- Mg2Ge (space group P31m): WC near-Fermi-level density of states (DOS, window half-width ≈ 0.4 eV) 0.226 states/eV per atom
- barium palladium aluminum silicide (BaPdAlSi2) (space group No. 119): TM near-Fermi-level density of states (DOS, window half-width ≈ 0.4 eV) 0.287 states/eV per atom
- As3Se4 (space group No. 12): rev-vdW-DF2 near-Fermi-level density of states (DOS, window half-width ≈ 0.4 eV) 0.202 states/eV per atom
- platinum germanide (Pt5Ge) (space group No. 12), neutral missing Pt atom (next to 3 Ge and 10 Pt), supercell of 36 atoms: GGA-PBEsol near-Fermi-level density of states (DOS, window half-width ≈ 0.4 eV) 0.786 states/eV per atom
- AuCu7Sn8 intermetallic (space group No. 164), neutral missing Sn atom (site 2 of 4), supercell of 48 atoms: r²SCAN near-Fermi-level density of states (DOS, window half-width ≈ 0.4 eV) 0.326 states/eV per atom
- NiRhAl4 intermetallic (space group No. 123): mBEEF near-Fermi-level density of states (DOS, window half-width ≈ 0.4 eV) 0.437 states/eV per atom, ΔE_mix vs. Fm-3m RhAl2 and Fm-3m NiAl2 5.372 meV per atom
- hafnium chromium aluminum germanide (Hf3CrAl3Ge2) (space group No. 157): HSE near-Fermi-level density of states (DOS, window half-width ≈ 0.4 eV) 0.255 states/eV per atom
- cesium palladium gold oxide (Cs2PdAuO4) (space group No. 38), neutral Pd self-interstitial, supercell of 32 atoms: HSE12s near-Fermi-level density of states (DOS, window half-width ≈ 0.4 eV) 0.276 states/eV per atom
- iron gallium germanide (Fe3Ga2Ge4) (space group No. 63): optPBE-vdW near-Fermi-level density of states (DOS, window half-width ≈ 0.4 eV) 0.549 states/eV per atom, spin polarisation near the Fermi level -6.10 %, largest local magnetic moment (spin contribution) 0.893 Bohr magnetons
- calcium iridium gallium silicide (Ca2Ir2GaSi) (space group No. 99): r2SCAN+D3(BJ) near-Fermi-level density of states (DOS, window half-width ≈ 0.4 eV) 0.380 states/eV per atom
- WRuCu2 (space group P4/mmm): DFT-LDA near-Fermi-level density of states (DOS, window half-width ≈ 0.4 eV) 0.723 states/eV per atom
- ScZrIrAg intermetallic (space group No. 216), neutral missing Ir atom, supercell of 32 atoms: GGA-PBEsol near-Fermi-level density of states (DOS, window half-width ≈ 0.4 eV) 0.804 states/eV per atom